Simulation summary

Formula  Space group  Case  Theory  Remark  Result
Ca2TiSnPN3  Pm, no. 6  -  MACE-MPA-0 (machine-learned potential)  -  shear modulus (VRH average) 46.47 GPa; polycrystalline Young's modulus (Hill) 119.6 GPa; polycrystalline Poisson's ratio ν (Hill average) 0.286; longitudinal acoustic velocity (polycrystalline average) 5.913 km/s; polycrystalline transverse sound velocity 3.235 km/s; elastic Debye temperature θD 436.0 K
CdHgZn8Se6Te4  C2, no. 5  -  PET-OMat-S (machine-learned potential)  -  average volume per atom 27.2 Å³ per atom
Ca2CuGa3Al4  P-4m2, no. 115  -  PET-OMat-S (machine-learned potential)  -  shear modulus (VRH average) 27.86 GPa; polycrystalline Young's modulus (Hill) 72.34 GPa; elastic tensor component C11 95.98 GPa; elastic tensor component C12 34.55 GPa; elastic tensor component C13 38.61 GPa; elastic tensor component C33 127.8 GPa
Ca2SbTaO6  R-3  at 6 GPa  HSE06@PBE  -  calculated band gap Eg 2.32 eV
PbO2  I41/amd, no. 141  +3% biaxial strain parallel to (100), zero out-of-plane strain  HSEsol  doubtful  calculated smallest valence-to-conduction band gap at the same k-point 1.117 eV
Cu5AuAg2In6Sn2  Fmm2, no. 42  +2.4% (010) biaxial strain  DFT (r2SCAN)  -  largest Ag–ligand distance in the first coordination shell 3.158 Å; perpendicular strain ε⊥ along the (010) normal -2.606 %
CrRu5Si4  P4/mmm, no. 123  -  PET-OMat-S (machine-learned potential)  not the ground state  bulk modulus 237 GPa
AlGaN2  P3m1, no. 156  P3m1 ordered phase, 50% dissimilar pairs  DFT (r2SCAN)  -  average volume per atom 10.9 Å³ per atom